DFT results

r2SCAN run on Sc-Zn compound Sc2Zn (Pnma, orthorhombic) finished: states at the Fermi level per eV per atom of its element (Sc 3d) = 0.44, states at the Fermi level per eV per atom of its element (Zn 3d) = 0.012
r2SCAN run on thallium silver fluoride (TlAgF2) (Amm2, orthorhombic) finished: electron mass (along c) = 0.26 m_e, electron mass (along a) = 0.68 m_e, electron mass (along b) = 0.73 m_e
r2SCAN run on Sc-In-Sn compound Sc3InSn2 (C2/c, monoclinic) finished: plasma frequency = 2.49 eV, rms Fermi velocity = 2.65 ×10⁵ m/s, resistivity times mean free path = 23.4 ×10⁻¹⁶ Ω m², lowest plasma frequency = 2.07 eV, highest plasma frequency = 2.98 eV, resistivity times mean free path along best axis = 16.9 ×10⁻¹⁶ Ω m²
r2SCAN+rVV10 run on platinum iridium telluride (Pt2IrTe6) (P-31m, trigonal) finished: plasma frequency = 3.99 eV, rms Fermi velocity = 9.35 ×10⁵ m/s, resistivity times mean free path = 30.4 ×10⁻¹⁶ Ω m², lowest plasma frequency = 3.16 eV, highest plasma frequency = 4.35 eV, resistivity times mean free path along best axis = 26.0 ×10⁻¹⁶ Ω m²
r2SCAN run on La-Y-Rh compound LaY4Rh5 (P4/mmm, tetragonal) finished: states at the Fermi level = 0.45 per eV per atom
r2SCAN run on PdAuF6 (P21/c) finished: electron effective mass = 4.10 m_e
r2SCAN run on Sc-Ni-Al compound Sc5Ni4Al (P4/mmm, tetragonal) (remark: metallic, and in good metals electrons carry most of the heat) finished: bulk over shear modulus = 2.25, longitudinal sound speed = 5.87 km/s, transverse sound speed = 3.10 km/s, mean sound speed = 3.47 km/s, Debye temperature = 407 K, minimum lattice thermal conductivity = 1.0 W/(m K)
r2SCAN run on uranium neptunium hafnium nitride (U2NpHfN4) (P2/m, monoclinic) finished: states at Fermi level with spin-orbit coupling = 0.67 per eV per atom
r2SCAN run on Nb-Co-Ru compound NbCo2Ru (P4/mmm, tetragonal) finished: interband ε2 (0.5 eV) = 67, interband ε2 (0.75 eV) = 44, interband ε2 (1 eV) = 37, interband ε2 (1.25 eV) = 36, interband ε2 (1.5 eV) = 39, interband ε2 (2 eV) = 35
r2SCAN run on yttrium gold silicide (Y2Au3Si) (Pmm2, orthorhombic) finished: mean Bader basin volume (Y) = 15.0 Å³, mean Bader basin volume (Au) = 25.5 Å³, mean Bader basin volume (Si) = 18.9 Å³
r2SCAN+rVV10 run on iron tantalum telluride (FeTaTe2) (P21/c, monoclinic) finished: electrons per atom (filled shells, Fe 3d) = 6.8, band centre from the Fermi level (filled shells, Fe 3d) = -2.65 eV, electrons per atom (filled shells, Ta 5d) = 4.2, band centre from the Fermi level (filled shells, Ta 5d) = -2.75 eV, electrons per atom (filled shells, Te 5s) = 1.8, band centre from the Fermi level (filled shells, Te 5s) = -11.91 eV
r2SCAN+rVV10 run on cesium sodium sulfide (CsNaS) (P4/nmm, tetragonal) finished: electron effective mass = 0.68 m_e
r2SCAN run on La-Mg-Pd-Zn compound La2MgPd3Zn4 (P-4m2, tetragonal) finished: elastic constant (C11) = 102 GPa, elastic constant (C12) = 68.9 GPa, elastic constant (C13) = 74.0 GPa, elastic constant (C33) = 121 GPa, elastic constant (C44) = 33.1 GPa, elastic constant (C66) = 20.5 GPa
r2SCAN run on Ca-Pd-Au compound Ca2Pd3Au4 (Fmmm, orthorhombic) finished: mean interband ε2 from 800 to 2500 nm = 36
r2SCAN+U run on Mn3VSb2(PO4)6 (R3, rhombohedral) finished: electron mass (in the ab plane) = 15 m_e, electron mass (along c) = 13 m_e
r2SCAN run on CrOSe (C2/m) finished: volume = 15.6 Å³/atom